Simulation summary

amorphous mixed oxide of indium, gallium and zinc in the atomic proportions 2:1:1, In atom (bonded to 6 O; 2.76 Å from the defect) at interstitial H (charge +1; as a hydroxyl; nearest metals In at 2.4 Å, In at 2.5 Å, Ga at 2.6 Å, In at 2.8 Å and In at 3.0 Å) by r²SCAN (remark: not checked against measurements; a learned potential made the glass; without the cell's charged background, about 0.2 eV higher per unit of positive charge; with the core hole its sign may differ) → initial-state In 1s binding-energy shift (relative to its element's mean in the defect-free film) -0.03 eV, initial-state In 1s binding-energy shift (relative to the same atom without the defect) 0.38 eV
amorphous mixed oxide of indium, gallium and zinc in the atomic proportions 3:1:1, In atom (bonded to 6 O; to 4 O without the defect; 3.91 Å from the defect) at interstitial H (charge -1; as a hydroxyl; nearest metals In at 2.5 Å, In at 2.6 Å, In at 2.7 Å, Zn at 2.8 Å and In at 2.8 Å) by r²SCAN (remark: not checked against measurements; a learned potential made the glass; metals trap two of the electrons, and in HSE06 such forms are almost never as stable as charge +1; includes a lasting rearrangement of the glass; without the cell's charged background, about 0.2 eV higher per unit of positive charge; with the core hole its sign may differ) → initial-state In 1s binding-energy shift (relative to its element's mean in the defect-free film) 0.76 eV, initial-state In 1s binding-energy shift (relative to the same atom without the defect) 0.32 eV
amorphous mixed oxide of indium, gallium and zinc in the atomic proportions 2:1:2, In atom (bonded to 5 O; 3.78 Å from the defect) at interstitial H (charge +1; as a hydroxyl; nearest metals In at 2.5 Å, In at 2.7 Å, In at 2.8 Å, Zn at 2.8 Å and In at 2.9 Å) by r²SCAN (remark: not checked against measurements; a learned potential made the glass; includes a lasting rearrangement of the glass; without the cell's charged background, about 0.2 eV higher per unit of positive charge; with the core hole its sign may differ) → initial-state In 1s binding-energy shift (relative to its element's mean in the defect-free film) 0.16 eV, initial-state In 1s binding-energy shift (relative to the same atom without the defect) -0.08 eV
amorphous InGaZnO4 of low density (5.53 g/cm³), In atom (with a share of the trapped electrons; neighbours O at 2.15, 2.17, 2.18 and 2.52 Å; nearest metal In at 2.77 Å; 2.07 Å from the defect) at an O vacancy holding one H (charge -1; as H on metal; the missing O was bonded to 2 In and 1 Ga; nearest metals In at 1.4 Å, In at 2.1 Å, Ga at 2.7 Å, Ga at 3.2 Å and Zn at 3.2 Å) by r²SCAN (remark: not checked against measurements; a learned potential made the glass; it may ionize in a larger cell; metals trap two of the electrons, and in HSE06 such forms are almost never as stable as charge +1; without the cell's charged background, about 0.2 eV higher per unit of positive charge; with the core hole its sign may differ) → initial-state In 1s binding-energy shift (relative to its element's mean in the defect-free film) 0.08 eV, initial-state In 1s binding-energy shift (relative to the same atom without the defect) -0.19 eV
amorphous mixed oxide of indium, gallium and zinc in the atomic proportions 4:2:3, In atom (bonded to 6 O; 3.99 Å from the defect) at interstitial H (charge -1; as H on metal; nearest metals In at 1.8 Å, Zn at 2.3 Å, In at 2.8 Å, Zn at 3.0 Å and Zn at 3.1 Å) by r²SCAN (remark: not checked against measurements; a learned potential made the glass; usually not the lowest form at this charge; without the cell's charged background, about 0.2 eV higher per unit of positive charge; with the core hole its sign may differ) → initial-state In 1s binding-energy shift (relative to its element's mean in the defect-free film) 0.31 eV, initial-state In 1s binding-energy shift (relative to the same atom without the defect) 0.11 eV
amorphous In-Ga-Zn oxide (In:Ga:Zn = 4:1:1), In atom (bonded to 5 O; 3.51 Å from the defect) at an O vacancy (charge 0; the missing O was bonded to 2 In, 1 Ga and 1 Zn; nearest metals Ga at 1.3 Å, In at 2.0 Å, In at 2.4 Å, Zn at 2.5 Å and In at 3.5 Å) by r²SCAN (remark: not checked against measurements; a learned potential made the glass; with the core hole its sign may differ) → initial-state In 1s binding-energy shift (relative to its element's mean in the defect-free film) 0.19 eV, initial-state In 1s binding-energy shift (relative to the same atom without the defect) 0.08 eV
amorphous InGaO_x (In/Ga = 3/1), In atom (bonded to 5 O and 1 H; to 6 O without the defect; 1.99 Å from the defect) at an O vacancy holding one H (charge +1; as H on metal; the missing O was bonded to 2 In and 2 Ga; nearest metals Ga at 2.0 Å, In at 2.1 Å, Ga at 2.3 Å, In at 2.7 Å and Ga at 3.3 Å) by r²SCAN (remark: not checked against measurements; a learned potential made the glass; without the cell's charged background, about 0.2 eV higher per unit of positive charge; with the core hole its sign may differ) → initial-state In 1s binding-energy shift (relative to its element's mean in the defect-free film) 0.23 eV, initial-state In 1s binding-energy shift (relative to the same atom without the defect) 0.38 eV
amorphous InZnO_x (In/Zn = 2/1), In atom (bonded to 6 O and 1 H; to 6 O without the defect; 2.10 Å from the defect) at interstitial H (charge -1; as H on metal; nearest metals In at 1.8 Å, In at 2.1 Å, In at 2.7 Å, Zn at 3.1 Å and Zn at 3.4 Å) by r²SCAN (remark: not checked against measurements; a learned potential made the glass; usually not the lowest form at this charge; without the cell's charged background, about 0.2 eV higher per unit of positive charge; with the core hole its sign may differ) → initial-state In 1s binding-energy shift (relative to its element's mean in the defect-free film) 0.42 eV, initial-state In 1s binding-energy shift (relative to the same atom without the defect) 0.03 eV